{"compound": "CLaSnY2", "space_group": "#123", "method": "DFT-r2SCAN", "mean Bader basin volume (La) [Å³]": 23.5, "mean Bader basin volume (Y) [Å³]": 18.0, "mean Bader basin volume (Sn) [Å³]": 47.3, "mean Bader basin volume (C) [Å³]": 19.3}
{"compound": "FeTe3V", "space_group": "#11", "method": "r2SCAN+rVV10", "mean Bader basin volume (Fe) [Å³]": 13.6, "mean Bader basin volume (V) [Å³]": 11.4, "mean Bader basin volume (Te) [Å³]": 34.8}
{"compound": "N5NbSr2W", "space_group": "#36", "method": "DFT-r2SCAN", "mean Bader basin volume (Sr) [Å³]": 16.6, "mean Bader basin volume (Nb) [Å³]": 11.2, "mean Bader basin volume (W) [Å³]": 11.6, "mean Bader basin volume (N) [Å³]": 15.9}
{"compound": "Cu9Pd2Rh", "space_group": "#123", "method": "DFT-r2SCAN", "mean Bader basin volume (Rh) [Å³]": 15.6, "mean Bader basin volume (Pd) [Å³]": 15.6, "mean Bader basin volume (Cu) [Å³]": 11.2}